compound, space group, system, theory, mean hole mass by G0W0 [mₑ]
HfCs2O3, Cmcm, -, "G0W0@r²SCAN, with spin-orbit coupling where it matters, averaged at 300 K, over all directions", 4.04
Nb7TaLi8O24, R3, -, "G0W0@r²SCAN, with spin-orbit coupling where it matters, averaged at 300 K, over all directions", 3.49
ZnMg3O4, Pm-3m, -, "G0W0@r²SCAN, with spin-orbit coupling where it matters, averaged at 300 K, over all directions", 0.769
AgGaGeSe4, I-4, -, "G0W0@r²SCAN, with spin-orbit coupling where it matters, averaged at 300 K, over all directions", 1.177
InNaSe2, R-3m, -, "G0W0@r²SCAN, with spin-orbit coupling where it matters, averaged at 300 K, over all directions", 0.878
SnTi3O8, P2, -, "G0W0@r²SCAN, with spin-orbit coupling where it matters, averaged at 300 K, over all directions", 2.70
Zn3SeS2, Cc, -, "G0W0@r²SCAN, with spin-orbit coupling where it matters, averaged at 300 K, over all directions", 0.727
Sc4Ba3O9, R-3, "start: r²SCAN, carriers: holes", "G0W0@r²SCAN, with spin-orbit coupling where it matters, averaged at 300 K, over all directions", 1.79
InRbTe2, I4/mcm, -, "G0W0@r²SCAN, with spin-orbit coupling where it matters, averaged at 300 K, over all directions", 0.852
NbGa3Ca3Si2O14, P321, -, "G0W0@r²SCAN, with spin-orbit coupling where it matters, averaged at 300 K, over all directions", 2.28
LiSrAs, Pnma, -, "G0W0@r²SCAN, with spin-orbit coupling where it matters, averaged at 300 K, over all directions", 0.505
InSbTe3, R3m, "start: HSE06, carriers: holes", "G0W0@HSE06, with spin-orbit coupling where it matters, averaged at 300 K, over all directions", 0.275